Calculated properties

1. triclinic WSe<sub>5</sub> (space group P-1): r²SCAN+rVV10 density 5.98 g/cm³, energy above competing phases 34 meV/atom, cohesive energy 3.92 eV/atom
2. Ag2MgSnS4 (space group P-42m): DFT (r2SCAN) density 4.24 g/cm³, energy above competing phases 22 meV/atom, cohesive energy 3.47 eV/atom
3. cubic Cu<sub>2</sub>Be (space group Fm-3m): DFT (r2SCAN) density 7.22 g/cm³, energy above competing phases 79 meV/atom, cohesive energy 3.86 eV/atom, states at Fermi level 0.23 per eV per atom
4. triclinic CrRuF<sub>8</sub> (space group P-1): r²SCAN+U+rVV10 density 4.02 g/cm³, energy above competing phases 111 meV/atom, states at Fermi level 0.36 per eV per atom
5. tetragonal Ta<sub>2</sub>MoC<sub>2</sub> (space group I4/mmm): DFT (r2SCAN) density 12.94 g/cm³, energy above competing phases 95 meV/atom, cohesive energy 7.82 eV/atom, states at Fermi level 0.35 per eV per atom
6. orthorhombic Er(OH)Se (space group Pnma): r²SCAN+rVV10 density 7.03 g/cm³, energy above competing phases -21 meV/atom
7. orthorhombic CuAuCrO<sub>5</sub> (space group Cmmm): r²SCAN+U density 6.91 g/cm³, energy above competing phases 163 meV/atom, states at Fermi level 0.23 per eV per atom
8. orthorhombic V<sub>3</sub>In<sub>2</sub>Sn<sub>5</sub> (space group Cmce): DFT (r2SCAN) density 7.11 g/cm³, energy above competing phases 61 meV/atom, cohesive energy 3.54 eV/atom, states at Fermi level 0.24 per eV per atom
9. Fe2Al (space group P-3m1): DFT (PBEsol) density 6.52 g/cm³, states at Fermi level 0.59 per eV per atom
10. Ni2B (space group I4/mcm): DFT (r2SCAN) density 8.32 g/cm³, cohesive energy 5.45 eV/atom, states at Fermi level 0.573 per eV per atom; vs experiment: density 8.03 g/cm³ (X-ray)
11. triclinic Cr<sub>2</sub>GeO<sub>5</sub> (space group P-1): r²SCAN+U density 5.40 g/cm³, energy above competing phases 30 meV/atom
12. TlYNbO2 (space group P1): DFT (r2SCAN) density 7.65 g/cm³, energy above competing phases 123 meV/atom, cohesive energy 5.93 eV/atom, states at Fermi level 0.24 per eV per atom
13. trigonal BiNbSb<sub>2</sub>Te<sub>6</sub> (space group P312): r²SCAN+rVV10 density 6.84 g/cm³, energy above competing phases 37 meV/atom, cohesive energy 3.25 eV/atom, states at Fermi level 0.13 per eV per atom
14. Au2InSn2Si3 (space group P-3m1): DFT (r2SCAN) density 7.66 g/cm³, energy above competing phases 35 meV/atom, cohesive energy 3.80 eV/atom, states at Fermi level 0.19 per eV per atom
15. Cr2SeS (space group P-6m2): DFT (r2SCAN) density 5.15 g/cm³, energy above competing phases 47 meV/atom, cohesive energy 3.88 eV/atom, states at Fermi level 0.38 per eV per atom
16. monoclinic SrBi<sub>2</sub>SiO<sub>6</sub> (space group P2<sub>1</sub>/c): DFT (r2SCAN) density 6.87 g/cm³, cohesive energy 5.07 eV/atom